Computed values

With WC, we obtain for a (010) slab of In2GaP3 (Imm2) (18.2 Å thick film) an ionisation energy of 5.07 eV.
Calculations on a (10-10) slab of wurtzite indium(III) nitride (P63mc) (6.1 Å thick film) with DFT (LDA) yield an ionisation energy of 5.51 eV.